First-principles data

Al3GaAs2Sb2 (Pmm2); PET-MAD-S 1.6 (machine-learned potential); volume per atom: 26 Å3/atom
LaLuAl2O6 (Imm2); LAK; formation energy from the elements: -3.6 eV/atom
Co5Ni(001) (P2/m), d_slab = 6.0 Å; PBEsol; mean density of states in a window of roughly ±0.2 eV centred on EF: 1.417 states/eV per atom; near-EF spin polarization: -79.93 %; largest single-site spin moment (m_max): 1.723 μ_B
Al2CS (R3m); PBE; volume per atom: 16 Å3/atom
WVC (P3m1); PBEsol; volume per atom: 11 Å3/atom
Na2MnCl4 (Pbam); HSE06; theoretical largest energy gap near the Fermi level: 4.960 eV; theoretical highest occupied to lowest unoccupied eigenvalue gap: 4.960 eV; largest single-site spin moment (m_max): 4.559 μ_B
CdMnTe2 (P-3m1), (11-20) surface, 6.2 Å film; PBEsol; work function Φ: 4.8 eV
HfO2(100) (P4_2/nmc), d_slab = 3.6 Å; MACE-MPA-0 (machine-learned potential); surface energy σ: 0.9 J/m2
ScTaO4 (P-1), (010) surface, 10.2 Å film; MACE-MPA-0 (machine-learned potential); surface energy σ: 1.6 J/m2
Nb3Al8 (C2/m); PBE; formation energy from the elements: -0.3 eV/atom
Zr2SnPbH6 (Amm2); TPSS; mean density of states in a window of roughly ±0.4 eV centred on EF: 0.204 states/eV per atom
ordered Si0.75Ge0.25 (P-4m2), Bi_Si center (next to 2 Ge and 2 Si), 1 in every 24 substituted; PBEsol; lattice constant a: 3.911 Å; lattice parameter c: 5.543 Å; average distance from the dopant site to its 4 nearest neighbors: 2.671 Å; relative change in volume per atom: 2.066 %
orthorhombic Sr2Si(010), d_slab = 10.3 Å; PBE; surface energy σ: 0.6 J/m2
AlIn2NP2 (Pm); TPSS (remark: doubtful: it includes the strain energy of another functional's geometry); energy of mixing ΔE_mix (reference states: In3NP2 and Al3NP2, both in space group Pm): 34.06 meV atom⁻¹
wurtzite AlN (P63mc), (10-10) surface, 8.1 Å film; PBE; surface energy σ: 2.1 J/m2
InSc3O6 (R3); r2SCAN; Hill shear modulus: 82.09 GPa; Hill-averaged Young's modulus: 214.7 GPa; C11: 320.2 GPa; C12: 158.8 GPa; C13: 120.4 GPa; C33: 257.1 GPa
wurtzite GaP(11-20) (P6_3mc), d_slab = 9.6 Å; PBE+D3(BJ); conduction band minimum below the vacuum level: 3.9 eV; vs experiment: GaP (zincblende, F-43m): electron affinity = 3.8 eV (298 K)
rhombohedral BiFeO3, Cd_Bi center, 1 in every 6 substituted; PBE (remark: doubtful); theoretical largest energy gap near the Fermi level: 0.657 eV
NaIn (Pm-3m), (110) surface, 10.7 Å film; LDA; theoretical band gap Eg: 0.0 eV
SrCo2P2 (I4/mmm), neutral P_Co center, supercell size: 25 atoms; PBE; mean density of states in a window of roughly ±0.4 eV centred on EF: 0.640 states/eV per atom
Bi4PO4Cl (C2/m); WC; theoretical direct gap Eg,dir: 0.339 eV
tsumoite (BiTe); LDA; theoretical highest occupied to lowest unoccupied eigenvalue gap: 0.044 eV
In4GaAs2Sb3 (Cm), neutral In-on-As antisite (site 2 of 2), 30-atom cell, from the pure elements; PBEsol; formation energy: 1.6 eV
diamond cubic Sn(001), 11.6-Å-thick slab passivated with hydrogen; AM05; surface energy referenced to the bulk and molecular H2: 0.507 J/m2